First-principles data

Compound; Space group; System; Method; Remark; Result
Co3NiAl6; Amm2; on the lattice of Ru3NiAl6; DFT (r2SCAN); -; magnetic moment 0.30 μB/atom
PbMoF6; R-3; -; CHGNet 0.3.0 (machine-learned potential); -; "C44 18.76 GPa; Hill-averaged Poisson ratio 0.134; longitudinal wave speed cL in a polycrystal 2.359 km s⁻¹; shear sound speed (polycrystalline) 1.534 km s⁻¹; θD from elastic constants 191.8 K"
PbZnSSe; R3m; -; r2SCAN+rVV10; -; CBM effective mass 0.69 m0
Ni3Pd3Fe2; Pmmm, #47; -; hybrid DFT (HSE06); -; magnetic moment 1.32 μB/atom
CdRbCl2Br; P4/mmm, #123; same cell size and shape as CsCdCl2Br; evGW@r2SCAN; -; calculated energy gap 4.14 eV
CoRuNi4Zn2C2; I4/mmm; -; DFT (r2SCAN); -; K0 227 GPa
Na2H4InO4Br; P4/nmm, #129; -; DD-RSH-CAM; -; calculated energy gap 6.96 eV
downeyite (selenium dioxide); -; -; evGW0@r2SCAN; -; calculated energy gap 5.73 eV
cesium zirconium iodide; Fm-3m, #225; same cell size and shape as Cs2UI6; DFT (PBEsol); -; calculated smallest direct gap 1.762 eV
TaWV2S8; Pmm2; no spin; rev-vdW-DF2; -; volume 17.9 Å³ per atom
Hg2Cd4S5Se; P3m1, #156; -; DFT (r2SCAN); -; ΔHf -0.60 eV atom⁻¹
CBr2OS; P21/c; -; rMS-RPBEl; doubtful: it includes the strain energy of another functional's geometry; ΔHf -0.18 eV atom⁻¹